Computed values

1. thermal ALD of RuAl on Al-terminated RuAl(100) using Ru3(CO)12, AlCl3 and H2 in sequence, doses: 10 Pa for 2 s then 100 Pa for 10 s then 100 Pa for 10 s, with 5 s purges: a mean-field microkinetic model on RPBE//rev-vdW-DF2 (worse than guessing on published processes) (remark: this model missed its lab check; growth from the precursor alone may be false; the model has no sink for the precursor's carbon, so any that stays limits growth; no growth of RuAl, with solid C favoured; that may be false, as this functional puts deposition too far uphill) net GPC (Al, 100 °C) 0.00 atoms/nm², net GPC (Ru, 100 °C) 0.00 atoms/nm², net GPC (Al, 200 °C) 0.00 atoms/nm², net GPC (Ru, 200 °C) 0.00 atoms/nm², net GPC (Al, 300 °C) 0.00 atoms/nm², net GPC (Ru, 300 °C) 0.00 atoms/nm²
2. thermal ALD of CuAl2 on Al-terminated θ-CuAl2(001) from [Cu(iPr-amd)]2, then AlCl3, then H2, doses: 10 Pa for 2 s then 100 Pa for 10 s then 100 Pa for 10 s, with 5 s purges, iPr-amd: N,N'-diisopropylacetamidinate: a mean-field microkinetic model on rev-vdW-DF2 (worse than guessing on published processes) (remark: this model missed its lab check; the precursor already loosens a ligand as it lands; the model has no sink for the precursor's carbon, so any that stays limits growth; saturation is unsure, as dense layers rebuild the surface; no growth of CuAl2; that may be false, as this functional puts deposition too far uphill) net GPC (Al, 400 °C) 0.00 atoms/nm², net GPC (Cu, 400 °C) 0.00 atoms/nm²
3. thermal ALD of TiAl on Al-terminated γ-TiAl(110) from Ti(CH3)Cl3, then AlH3(N(CH3)3), doses: 10 Pa for 2 s then 100 Pa for 10 s, with 5 s purges: a mean-field microkinetic model on RPBE//rev-vdW-DF2 (worse than guessing on published processes) (remark: this model missed its lab check; growth from the precursor alone may be false; the model has no sink for the precursor's carbon, so any that stays limits growth; some by-products' volatility is assumed; saturation is unsure, as dense layers rebuild the surface; self-limited growth, off the film's composition; the amount may depend on the film's assumed reach; the precursor alone deposits more if its residues can form a compound) net GPC (Al, 200 °C) 15 atoms/nm², net GPC (Ti, 200 °C) 7.4 atoms/nm²
4. thermal ALD of RhAl on Al/Rh-terminated RhAl(110) from [RhCl(CO)2]2, then Al(CH3)2Cl, then H2, doses: 10 Pa for 2 s then 100 Pa for 10 s then 100 Pa for 10 s, with 5 s purges: a mean-field microkinetic model on rev-vdW-DF2 (worse than guessing on published processes) (remark: this model missed its lab check; growth from the precursor alone may be false; the model has no sink for the precursor's carbon, so any that stays limits growth; unlimited, CVD-like growth from an endless supply of gas, with solid C favoured) net GPC (Al, 300 °C) 32 atoms/nm², net GPC (Rh, 300 °C) 32 atoms/nm²
5. thermal ALD of Al3Ti on Al-terminated Al3Ti(110) from Ti(N(CH3)2)2Cl2, then AlH(CH3)2, doses: 10 Pa for 2 s then 100 Pa for 10 s, with 5 s purges: a mean-field microkinetic model on r2SCAN+rVV10//rev-vdW-DF2 (worse than guessing on published processes) (remark: this model missed its lab check; growth from the precursor alone may be false; the model has no sink for the precursor's carbon, so any that stays limits growth; saturation is unsure, as dense layers rebuild the surface; the cycles deposit an excess of the co-reactant's metal, with solid AlN favoured; the co-reactant alone keeps depositing its own metal; the precursor alone deposits more if its residues can form a compound) net GPC (Al, 400 °C) 440000 atoms/nm², net GPC (Ti, 400 °C) 0.066 atoms/nm²
6. thermal ALD of Al3Ta on Al-terminated Al3Ta(110) from TaCl5, then Al(C2H5)3, doses: 10 Pa for 2 s then 100 Pa for 10 s, with 5 s purges: a mean-field microkinetic model on rev-vdW-DF2 (worse than guessing on published processes) (remark: this model missed its lab check; saturation is unsure, as dense layers rebuild the surface; by-products leave only because the model's crowding weakens their binding; the cycles deposit an excess of the co-reactant's metal, off the film's composition; the amount may depend on the film's assumed reach; the co-reactant alone keeps depositing its own metal) net GPC (Al, 300 °C) 3700 atoms/nm², net GPC (Ta, 300 °C) 9.9 atoms/nm², net GPC (Al, 400 °C) 59000 atoms/nm², net GPC (Ta, 400 °C) 15 atoms/nm²
7. thermal ALD of Al3Sc on Al/Sc-terminated Al3Sc(111) from ScI3, then Al(C2H5)3, doses: 10 Pa for 2 s then 100 Pa for 10 s, with 5 s purges: a mean-field microkinetic model on optB88-vdW//rev-vdW-DF2 (worse than guessing on published processes) (remark: this model missed its lab check; the cycles deposit an excess of the co-reactant's metal, with solid C favoured; the co-reactant alone keeps depositing its own metal) net GPC (Al, 400 °C) 7.6 atoms/nm², net GPC (Sc, 400 °C) 0.00 atoms/nm²
8. thermal ALD of NiAl on Al/Ni-terminated NiAl(110) from Ni(Me-amd)2, then Al(CH3)2Cl, then H2, doses: 10 Pa for 2 s then 100 Pa for 10 s then 100 Pa for 10 s, with 5 s purges, Me-amd: N,N'-dimethylacetamidinate: a mean-field microkinetic model on r2SCAN+rVV10//rev-vdW-DF2 (worse than guessing on published processes) (remark: this model missed its lab check; growth from the precursor alone may be false; the precursor already loosens a ligand as it lands; the model has no sink for the precursor's carbon, so any that stays limits growth; self-limited growth, off the film's composition, with solid C favoured; not yet steady) net GPC (Al, 100 °C) 0.00 atoms/nm², net GPC (Ni, 100 °C) 0.34 atoms/nm²